Calculated properties

At the DFT-LDA level, perovskite-type LaInO$_3$ (stress-free, space group Pnma, pseudocubic axes a ≤ b ≤ c) (remark: the same calculation in r2SCAN+rVV10 missed its lab check) shows a polar soft-mode frequency ω$_{SM}$ along a of 108 cm⁻¹, a soft-mode frequency ω$_s$ in the b direction of 142 cm⁻¹, a c-axis soft-mode frequency of 142 cm⁻¹, a soft-mode share of the a-axis lattice permittivity of 0.27, a proportion of the ionic dielectric response along b arising from the soft phonon of 0.20 and a relative weight of the soft mode in the phonon part of the permittivity (E ∥ c) of 0.20.

At the r²SCAN+rVV10 level, a periodic (001) heterostructure of alternating B1-phase MgO and CaO layers (3 and 1 cation planes in turn, stress-free, space group P4/mmm, pseudocubic axes a ≤ b) (remark: this method missed its lab check) shows a polar soft-mode frequency ω$_{SM}$ along a of 250 cm⁻¹, a soft-mode frequency ω$_s$ in the b direction of 250 cm⁻¹, a c-axis soft-mode frequency of 192 cm⁻¹, a soft-mode share of the a-axis lattice permittivity of 0.89, a proportion of the ionic dielectric response along b arising from the soft phonon of 0.89 and a relative weight of the soft mode in the phonon part of the permittivity (E ∥ c) of 0.65.

At the DFT (PBEsol) level, Hf-alloyed BaTiO$_3$ perovskite with 6 Hf on the Ti sublattice per 8 formula units (one quasi-random cell, stress-free, space group P4mm, pseudocubic axes a ≤ b ≤ c) (remark: the same calculation in r2SCAN+rVV10 missed its lab check; the cell is polar, so this may be a frozen ferroelectric's response; its symmetry isn't settled) shows a polar soft-mode frequency ω$_{SM}$ along a of 82 cm⁻¹, a soft-mode frequency ω$_s$ in the b direction of 82 cm⁻¹, a c-axis soft-mode frequency of 110 cm⁻¹, a soft-mode share of the a-axis lattice permittivity of 0.27, a proportion of the ionic dielectric response along b arising from the soft phonon of 0.27 and a relative weight of the soft mode in the phonon part of the permittivity (E ∥ c) of 0.32.

At the r²SCAN+rVV10 level, Zr-alloyed SrTiO$_3$ perovskite with 5 Zr on the Ti sublattice per 8 formula units (one quasi-random cell, stress-free, space group P1, pseudocubic axes a ≤ b ≤ c) (remark: this method missed its lab check; the cell is polar, so this may be a frozen ferroelectric's response; omits the quantum motion that keeps real SrTiO3 non-polar) shows a polar soft-mode frequency ω$_{SM}$ along a of 84 cm⁻¹, a soft-mode frequency ω$_s$ in the b direction of 74 cm⁻¹, a c-axis soft-mode frequency of 76 cm⁻¹, a soft-mode share of the a-axis lattice permittivity of 0.08, a proportion of the ionic dielectric response along b arising from the soft phonon of 0.12 and a relative weight of the soft mode in the phonon part of the permittivity (E ∥ c) of 0.16.

According to r²SCAN+rVV10, rutile TiO2 with 2 Al for Ti and 1 O vacancy in 12 formula units (lowest arrangement found, stress-free, space group Pm, the ideal rutile cell's axes a ≤ b) (remark: this method missed its lab check; the cell is polar, so this may be a frozen ferroelectric's response; undoped rutile TiO2 comes out much too soft) has a polar soft-mode frequency ω$_{SM}$ along a of 97 cm⁻¹, a soft-mode frequency ω$_s$ in the b direction of 97 cm⁻¹, a c-axis soft-mode frequency of 74 cm⁻¹, a soft-mode share of the a-axis lattice permittivity of 0.22, a proportion of the ionic dielectric response along b arising from the soft phonon of 0.22 and a relative weight of the soft mode in the phonon part of the permittivity (E ∥ c) of 0.37.

According to DFT (PBEsol), the 8-formula-unit anatase TiO$_2$ cell containing 2 P_Ti and 2 N_O (lowest arrangement found, stress-free, space group P21, the ideal anatase cell's axes a ≤ b) (remark: the same calculation in r2SCAN+rVV10 missed its lab check) has a polar soft-mode frequency ω$_{SM}$ along a of 410 cm⁻¹, a soft-mode frequency ω$_s$ in the b direction of 410 cm⁻¹, a c-axis soft-mode frequency of 413 cm⁻¹, a soft-mode share of the a-axis lattice permittivity of 0.12, a proportion of the ionic dielectric response along b arising from the soft phonon of 0.12 and a relative weight of the soft mode in the phonon part of the permittivity (E ∥ c) of 0.23.

At the DFT (PBEsol) level, the 8-formula-unit anatase TiO$_2$ supercell with 1 Sn substituted for Ti ((001) film at -2% biaxial strain, space group P-42m, the ideal anatase cell's axes a ≤ b) (remark: the same calculation in r2SCAN+rVV10 missed its lab check; r2SCAN+rVV10 missed a lab check of how strain shifts anatase's soft mode) shows a polar soft-mode frequency ω$_{SM}$ along a of 255 cm⁻¹, a soft-mode frequency ω$_s$ in the b direction of 255 cm⁻¹, a c-axis soft-mode frequency of 291 cm⁻¹, a soft-mode share of the a-axis lattice permittivity of 0.50, a proportion of the ionic dielectric response along b arising from the soft phonon of 0.50 and a relative weight of the soft mode in the phonon part of the permittivity (E ∥ c) of 0.35.

According to DFT (PBEsol), perovskite BaTiO3 with 3 Sn for Ti in 8 formula units (one quasi-random cell, stress-free, space group Cm, pseudocubic axes a ≤ b ≤ c) (remark: the same calculation in r2SCAN+rVV10 missed its lab check; the cell is polar, so this may be a frozen ferroelectric's response) has a polar soft-mode frequency ω$_{SM}$ along a of 141 cm⁻¹, a soft-mode frequency ω$_s$ in the b direction of 245 cm⁻¹, a c-axis soft-mode frequency of 245 cm⁻¹, a soft-mode share of the a-axis lattice permittivity of 0.14, a proportion of the ionic dielectric response along b arising from the soft phonon of 0.23 and a relative weight of the soft mode in the phonon part of the permittivity (E ∥ c) of 0.23.

At the DFT-LDA level, anatase TiO2 ((112) film at -1% biaxial strain, space group C2/c, the ideal anatase cell's axes a ≤ b) (remark: the same calculation in r2SCAN+rVV10 missed its lab check; r2SCAN+rVV10 missed a lab check of how strain shifts anatase's soft mode) shows a polar soft-mode frequency ω$_{SM}$ along a of 239 cm⁻¹, a soft-mode frequency ω$_s$ in the b direction of 239 cm⁻¹, a c-axis soft-mode frequency of 352 cm⁻¹, a soft-mode share of the a-axis lattice permittivity of 0.40, a proportion of the ionic dielectric response along b arising from the soft phonon of 0.40 and a relative weight of the soft mode in the phonon part of the permittivity (E ∥ c) of 0.99.

At the DFT (PBEsol) level, perovskite-type PbZrO$_3$ (stress-free, space group R3c, pseudocubic axes a ≤ b ≤ c) (remark: the same calculation in r2SCAN+rVV10 missed its lab check; the cell is polar, so this may be a frozen ferroelectric's response) shows a polar soft-mode frequency ω$_{SM}$ along a of 57 cm⁻¹, a soft-mode frequency ω$_s$ in the b direction of 58 cm⁻¹, a c-axis soft-mode frequency of 58 cm⁻¹, a soft-mode share of the a-axis lattice permittivity of 0.15, a proportion of the ionic dielectric response along b arising from the soft phonon of 0.11 and a relative weight of the soft mode in the phonon part of the permittivity (E ∥ c) of 0.11.

According to r²SCAN+rVV10, Hf-alloyed CaTiO$_3$ perovskite with 4 Hf on the Ti sublattice per 8 formula units (one quasi-random cell, stress-free, space group P1, pseudocubic axes a ≤ b ≤ c) (remark: this method missed its lab check; the cell is polar, so this may be a frozen ferroelectric's response) has a polar soft-mode frequency ω$_{SM}$ along a of 156 cm⁻¹, a soft-mode frequency ω$_s$ in the b direction of 192 cm⁻¹, a c-axis soft-mode frequency of 190 cm⁻¹, a soft-mode share of the a-axis lattice permittivity of 0.14, a proportion of the ionic dielectric response along b arising from the soft phonon of 0.22 and a relative weight of the soft mode in the phonon part of the permittivity (E ∥ c) of 0.09.

According to DFT-LDA, Ca-alloyed SrTiO$_3$ perovskite with 4 Ca on the Sr sublattice per 8 formula units (one quasi-random cell, (001) film clamped to the lattice of SrVO3, space group Pm, pseudocubic axes a ≤ b) (remark: the same calculation in r2SCAN+rVV10 missed its lab check; the perovskite cell's tilts and polarity may come from its cation order; for one orientation of the dopants; the cell is polar, so this may be a frozen ferroelectric's response; r2SCAN+rVV10 missed a lab check of how strain shifts anatase's soft mode; omits the quantum motion that keeps real SrTiO3 non-polar) has a polar soft-mode frequency ω$_{SM}$ along a of 100 cm⁻¹, a soft-mode frequency ω$_s$ in the b direction of 91 cm⁻¹, a c-axis soft-mode frequency of 116 cm⁻¹, a soft-mode share of the a-axis lattice permittivity of 0.18, a proportion of the ionic dielectric response along b arising from the soft phonon of 0.28 and a relative weight of the soft mode in the phonon part of the permittivity (E ∥ c) of 0.19.

According to DFT (PBEsol), perovskite-type SrTiO$_3$ ((110) film clamped to the lattice of SrVO3, space group Imm2, pseudocubic axes a ≤ b) (remark: the same calculation in r2SCAN+rVV10 missed its lab check; functionals disagree on whether it's polar; the cell is polar, so this may be a frozen ferroelectric's response; r2SCAN+rVV10 missed a lab check of how strain shifts anatase's soft mode; omits the quantum motion that keeps real SrTiO3 non-polar) has a polar soft-mode frequency ω$_{SM}$ along a of 54 cm⁻¹, a soft-mode frequency ω$_s$ in the b direction of 54 cm⁻¹, a c-axis soft-mode frequency of 137 cm⁻¹, a soft-mode share of the a-axis lattice permittivity of 0.35, a proportion of the ionic dielectric response along b arising from the soft phonon of 0.35 and a relative weight of the soft mode in the phonon part of the permittivity (E ∥ c) of 0.80.

According to DFT-LDA, SrHfO$_3$ (perovskite, 8 f.u.) with Y-for-Sr substitution (×2) and Sr vacancy (×1) (lowest arrangement found, stress-free, space group Pm, pseudocubic axes a ≤ b ≤ c) (remark: the same calculation in r2SCAN+rVV10 missed its lab check) has a polar soft-mode frequency ω$_{SM}$ along a of 87 cm⁻¹, a soft-mode frequency ω$_s$ in the b direction of 204 cm⁻¹, a c-axis soft-mode frequency of 270 cm⁻¹, a soft-mode share of the a-axis lattice permittivity of 0.22, a proportion of the ionic dielectric response along b arising from the soft phonon of 0.20 and a relative weight of the soft mode in the phonon part of the permittivity (E ∥ c) of 0.21.

According to r²SCAN+rVV10, a TiO$_2$/SiO$_2$ superlattice (anatase structure, (001) orientation) (3 and 1 cation planes in turn, stress-free, space group C2, the ideal anatase cell's axes a ≤ b) (remark: this method missed its lab check) has a polar soft-mode frequency ω$_{SM}$ along a of 381 cm⁻¹, a soft-mode frequency ω$_s$ in the b direction of 381 cm⁻¹, a c-axis soft-mode frequency of 437 cm⁻¹, a soft-mode share of the a-axis lattice permittivity of 0.13, a proportion of the ionic dielectric response along b arising from the soft phonon of 0.13 and a relative weight of the soft mode in the phonon part of the permittivity (E ∥ c) of 0.69.

At the r²SCAN+rVV10 level, Sn-alloyed SrTiO$_3$ perovskite with 2 Sn on the Ti sublattice per 8 formula units (one quasi-random cell, stress-free, space group Cmc21, pseudocubic axes a ≤ b ≤ c) (remark: this method missed its lab check; the cell is polar, so this may be a frozen ferroelectric's response; its symmetry isn't settled; omits the quantum motion that keeps real SrTiO3 non-polar) shows a polar soft-mode frequency ω$_{SM}$ along a of 128 cm⁻¹, a soft-mode frequency ω$_s$ in the b direction of 16 cm⁻¹, a c-axis soft-mode frequency of 16 cm⁻¹, a soft-mode share of the a-axis lattice permittivity of 0.17, a proportion of the ionic dielectric response along b arising from the soft phonon of 0.89 and a relative weight of the soft mode in the phonon part of the permittivity (E ∥ c) of 0.89.

According to DFT (PBEsol), RP-phase Sr$_2$TiO$_4$ co-doped with 2 La at the Sr site and 2 Al at the Ti site per 4 f.u. (lowest arrangement found, stress-free, space group Pmma, the ideal Ruddlesden-Popper cell's axes a ≤ b) (remark: the same calculation in r2SCAN+rVV10 missed its lab check) has a polar soft-mode frequency ω$_{SM}$ along a of 75 cm⁻¹, a soft-mode frequency ω$_s$ in the b direction of 75 cm⁻¹, a c-axis soft-mode frequency of 138 cm⁻¹, a soft-mode share of the a-axis lattice permittivity of 0.10, a proportion of the ionic dielectric response along b arising from the soft phonon of 0.10 and a relative weight of the soft mode in the phonon part of the permittivity (E ∥ c) of 0.11.

According to DFT-LDA, perovskite BaTiO3 with 3 Hf for Ti in 8 formula units (one quasi-random cell, stress-free, space group Cm, pseudocubic axes a ≤ b ≤ c) (remark: the same calculation in r2SCAN+rVV10 missed its lab check; the cell is polar, so this may be a frozen ferroelectric's response) has a polar soft-mode frequency ω$_{SM}$ along a of 135 cm⁻¹, a soft-mode frequency ω$_s$ in the b direction of 155 cm⁻¹, a c-axis soft-mode frequency of 155 cm⁻¹, a soft-mode share of the a-axis lattice permittivity of 0.13, a proportion of the ionic dielectric response along b arising from the soft phonon of 0.21 and a relative weight of the soft mode in the phonon part of the permittivity (E ∥ c) of 0.21.

According to DFT-LDA, the 16-formula-unit anatase TiO$_2$ cell containing 1 Ta_Ti and 1 N_O (lowest arrangement found, stress-free, space group Pm, the ideal anatase cell's axes a ≤ b) (remark: the same calculation in r2SCAN+rVV10 missed its lab check) has a polar soft-mode frequency ω$_{SM}$ along a of 242 cm⁻¹, a soft-mode frequency ω$_s$ in the b direction of 237 cm⁻¹, a c-axis soft-mode frequency of 339 cm⁻¹, a soft-mode share of the a-axis lattice permittivity of 0.63, a proportion of the ionic dielectric response along b arising from the soft phonon of 0.60 and a relative weight of the soft mode in the phonon part of the permittivity (E ∥ c) of 0.52.

According to r²SCAN+rVV10, Zr-doped rutile TiO$_2$ (1 Zr replacing Ti in 8 formula units) ((110) film clamped to the lattice of MoO2, space group Cm, the ideal rutile cell's axes a ≤ b) (remark: this method missed its lab check; for one orientation of the dopants; the cell is polar, so this may be a frozen ferroelectric's response; r2SCAN+rVV10 missed a lab check of how strain shifts anatase's soft mode; undoped rutile TiO2 comes out much too soft) has a polar soft-mode frequency ω$_{SM}$ along a of 177 cm⁻¹, a soft-mode frequency ω$_s$ in the b direction of 177 cm⁻¹, a c-axis soft-mode frequency of 224 cm⁻¹, a soft-mode share of the a-axis lattice permittivity of 0.59, a proportion of the ionic dielectric response along b arising from the soft phonon of 0.59 and a relative weight of the soft mode in the phonon part of the permittivity (E ∥ c) of 0.15.

At the DFT (PBEsol) level, a rutile TiO$_2$/GeO$_2$ (001) superlattice (7 and 1 cation planes in turn, stress-free, space group C2/m, the ideal rutile cell's axes a ≤ b) (remark: the same calculation in r2SCAN+rVV10 missed its lab check; undoped rutile TiO2 comes out much too soft) shows a polar soft-mode frequency ω$_{SM}$ along a of 58 cm⁻¹, a soft-mode frequency ω$_s$ in the b direction of 58 cm⁻¹, a c-axis soft-mode frequency of 93 cm⁻¹, a soft-mode share of the a-axis lattice permittivity of 0.41, a proportion of the ionic dielectric response along b arising from the soft phonon of 0.41 and a relative weight of the soft mode in the phonon part of the permittivity (E ∥ c) of 0.63.

At the r²SCAN+rVV10 level, perovskite CaTiO3 with 1 Sc for Ti and 1 F for O in 8 formula units (lowest arrangement found, stress-free, space group P1, pseudocubic axes a ≤ b ≤ c) (remark: this method missed its lab check; functionals disagree on how polar it is; the cell is polar, so this may be a frozen ferroelectric's response) shows a polar soft-mode frequency ω$_{SM}$ along a of 89 cm⁻¹, a soft-mode frequency ω$_s$ in the b direction of 78 cm⁻¹, a c-axis soft-mode frequency of 89 cm⁻¹, a soft-mode share of the a-axis lattice permittivity of 0.29, a proportion of the ionic dielectric response along b arising from the soft phonon of 0.55 and a relative weight of the soft mode in the phonon part of the permittivity (E ∥ c) of 0.10.

According to DFT (PBEsol), Zr-alloyed SrTiO$_3$ perovskite with 1 Zr on the Ti sublattice per 4 formula units ((001) film at -1% biaxial strain, space group P1, pseudocubic axes a ≤ b) (remark: the same calculation in r2SCAN+rVV10 missed its lab check; for one orientation of the dopants; the cell is polar, so this may be a frozen ferroelectric's response; its symmetry isn't settled; r2SCAN+rVV10 missed a lab check of how strain shifts anatase's soft mode; omits the quantum motion that keeps real SrTiO3 non-polar) has a polar soft-mode frequency ω$_{SM}$ along a of 80 cm⁻¹, a soft-mode frequency ω$_s$ in the b direction of 80 cm⁻¹, a c-axis soft-mode frequency of 36 cm⁻¹, a soft-mode share of the a-axis lattice permittivity of 0.23, a proportion of the ionic dielectric response along b arising from the soft phonon of 0.60 and a relative weight of the soft mode in the phonon part of the permittivity (E ∥ c) of 0.15.

According to DFT-LDA, perovskite-type CaHfO$_3$ ((001) film at +3% biaxial strain, space group P21/m, pseudocubic axes a ≤ b) (remark: the same calculation in r2SCAN+rVV10 missed its lab check; r2SCAN+rVV10 missed a lab check of how strain shifts anatase's soft mode) has a polar soft-mode frequency ω$_{SM}$ along a of 96 cm⁻¹, a soft-mode frequency ω$_s$ in the b direction of 56 cm⁻¹, a c-axis soft-mode frequency of 159 cm⁻¹, a soft-mode share of the a-axis lattice permittivity of 0.38, a proportion of the ionic dielectric response along b arising from the soft phonon of 0.78 and a relative weight of the soft mode in the phonon part of the permittivity (E ∥ c) of 0.17.

At the DFT-LDA level, perovskite LaAlO3 ((001) film at -1% biaxial strain, space group I4/mcm, pseudocubic axes a ≤ b) (remark: the same calculation in r2SCAN+rVV10 missed its lab check; r2SCAN+rVV10 missed a lab check of how strain shifts anatase's soft mode) shows a polar soft-mode frequency ω$_{SM}$ along a of 188 cm⁻¹, a soft-mode frequency ω$_s$ in the b direction of 188 cm⁻¹, a c-axis soft-mode frequency of 194 cm⁻¹, a soft-mode share of the a-axis lattice permittivity of 0.77, a proportion of the ionic dielectric response along b arising from the soft phonon of 0.77 and a relative weight of the soft mode in the phonon part of the permittivity (E ∥ c) of 0.76.

At the DFT (PBEsol) level, Ca-doped, O-deficient anatase TiO$_2$ (1 Ca_Ti + 1 V_O in 12 f.u.) (lowest arrangement found, stress-free, space group Cm, the ideal anatase cell's axes a ≤ b) (remark: the same calculation in r2SCAN+rVV10 missed its lab check) shows a polar soft-mode frequency ω$_{SM}$ along a of 257 cm⁻¹, a soft-mode frequency ω$_s$ in the b direction of 85 cm⁻¹, a c-axis soft-mode frequency of 305 cm⁻¹, a soft-mode share of the a-axis lattice permittivity of 0.19, a proportion of the ionic dielectric response along b arising from the soft phonon of 0.19 and a relative weight of the soft mode in the phonon part of the permittivity (E ∥ c) of 0.16.

At the r²SCAN+rVV10 level, Sn-alloyed CaTiO$_3$ perovskite with 2 Sn on the Ti sublattice per 8 formula units (one quasi-random cell, stress-free, space group P21, pseudocubic axes a ≤ b ≤ c) (remark: this method missed its lab check) shows a polar soft-mode frequency ω$_{SM}$ along a of 60 cm⁻¹, a soft-mode frequency ω$_s$ in the b direction of 50 cm⁻¹, a c-axis soft-mode frequency of 84 cm⁻¹, a soft-mode share of the a-axis lattice permittivity of 0.12, a proportion of the ionic dielectric response along b arising from the soft phonon of 0.95 and a relative weight of the soft mode in the phonon part of the permittivity (E ∥ c) of 0.84.

According to DFT (PBEsol), TiO$_2$ (anatase, 8 f.u.) with Ti partially replaced by 1 Be and 2 Sb (lowest arrangement found, stress-free, space group P1, the ideal anatase cell's axes a ≤ b) (remark: the same calculation in r2SCAN+rVV10 missed its lab check) has a polar soft-mode frequency ω$_{SM}$ along a of 283 cm⁻¹, a soft-mode frequency ω$_s$ in the b direction of 97 cm⁻¹, a c-axis soft-mode frequency of 256 cm⁻¹, a soft-mode share of the a-axis lattice permittivity of 0.13, a proportion of the ionic dielectric response along b arising from the soft phonon of 0.12 and a relative weight of the soft mode in the phonon part of the permittivity (E ∥ c) of 0.11.

According to DFT-LDA, TiO$_2$ in the rutile structure with Al on 2 of the Ti sites and 1 O site left vacant in 8 formula units (lowest arrangement found, (101) film strained 50% of the way to the lattice of MoO2, space group P1, the ideal rutile cell's axes) (remark: the same calculation in r2SCAN+rVV10 missed its lab check; r2SCAN+rVV10 missed a lab check of how strain shifts anatase's soft mode; undoped rutile TiO2 comes out much too soft) has a polar soft-mode frequency ω$_{SM}$ along a of 278 cm⁻¹, a soft-mode frequency ω$_s$ in the b direction of 248 cm⁻¹, a c-axis soft-mode frequency of 132 cm⁻¹, a soft-mode share of the a-axis lattice permittivity of 0.22, a proportion of the ionic dielectric response along b arising from the soft phonon of 0.13 and a relative weight of the soft mode in the phonon part of the permittivity (E ∥ c) of 0.51.

According to r²SCAN+rVV10, TiO$_2$ in the rutile structure with Ga on 2 of the Ti sites and 1 O site left vacant in 8 formula units (lowest arrangement found, (101) film clamped to the lattice of SnO2, space group P1, the ideal rutile cell's axes) (remark: this method missed its lab check; for one orientation of the dopants; the cell is polar, so this may be a frozen ferroelectric's response; r2SCAN+rVV10 missed a lab check of how strain shifts anatase's soft mode; undoped rutile TiO2 comes out much too soft) has a polar soft-mode frequency ω$_{SM}$ along a of 59 cm⁻¹, a soft-mode frequency ω$_s$ in the b direction of 59 cm⁻¹, a c-axis soft-mode frequency of 110 cm⁻¹, a soft-mode share of the a-axis lattice permittivity of 0.55, a proportion of the ionic dielectric response along b arising from the soft phonon of 0.35 and a relative weight of the soft mode in the phonon part of the permittivity (E ∥ c) of 0.39.

According to DFT (PBEsol), perovskite-phase CaTiO$_3$ with La occupying 1 of the Ca sites and N occupying 1 of the O sites in 8 formula units (lowest arrangement found, stress-free, space group P1, pseudocubic axes a ≤ b ≤ c) (remark: the same calculation in r2SCAN+rVV10 missed its lab check; functionals disagree on how polar it is; the cell is polar, so this may be a frozen ferroelectric's response) has a polar soft-mode frequency ω$_{SM}$ along a of 64 cm⁻¹, a soft-mode frequency ω$_s$ in the b direction of 91 cm⁻¹, a c-axis soft-mode frequency of 64 cm⁻¹, a soft-mode share of the a-axis lattice permittivity of 0.16, a proportion of the ionic dielectric response along b arising from the soft phonon of 0.48 and a relative weight of the soft mode in the phonon part of the permittivity (E ∥ c) of 0.48.

According to DFT (PBEsol), rutile-type TiO$_2$ with 4 substitutional Sc on the Ti sublattice and 2 vacancies on the O sublattice per 8-formula-unit cell (lowest arrangement found, stress-free, space group P1, the ideal rutile cell's axes a ≤ b) (remark: the same calculation in r2SCAN+rVV10 missed its lab check; the rutile cell is probably only metastable; undoped rutile TiO2 comes out much too soft) has a polar soft-mode frequency ω$_{SM}$ along a of 84 cm⁻¹, a soft-mode frequency ω$_s$ in the b direction of 296 cm⁻¹, a c-axis soft-mode frequency of 289 cm⁻¹, a soft-mode share of the a-axis lattice permittivity of 0.23, a proportion of the ionic dielectric response along b arising from the soft phonon of 0.17 and a relative weight of the soft mode in the phonon part of the permittivity (E ∥ c) of 0.12.